Computed values

amorphous InGaZnO4 (cooled at 3 K/ps), O atom (bonded to 1 In, 1 Ga and 1 Zn; 3.13 Å from the defect) at an O vacancy (charge +2; the missing O was bonded to 1 In and 2 Ga; nearest metals Ga at 2.2 Å, In at 2.5 Å, Ga at 2.7 Å, Ga at 3.2 Å and In at 3.7 Å); r²SCAN (remark: not checked against measurements; a learned potential made the glass; includes a lasting rearrangement of the glass; without the cell's charged background, about 0.2 eV higher per unit of positive charge; with the core hole its sign may differ); initial-state O 1s core-level shift (CLS) from the mean O binding energy in the defect-free film 0.18 eV; O 1s binding energy shift in the initial-state approximation, relative to the same atom without the defect 0.42 eV